Calculated properties

We ran LDA (VWN) on CuRuW2 [Cmmm] (on the lattice of W2RuPt) (remark: doubtful) and found that its average electron speed at the Fermi level is 4.518 10⁵ m/s. We ran PBEsol on SnAlNb6 [Pm-3] and found that its theoretical band gap is 0.00 eV. When Sc2MgO [R-3m] is calculated with r2SCAN, the ρ(300 K) is 49.4 μΩ·cm. We ran r2SCAN on TiMnCu2S2Se2 [Fmm2] (remark: not the ground state) and found that its magnetic moment is 0.62 μB per atom.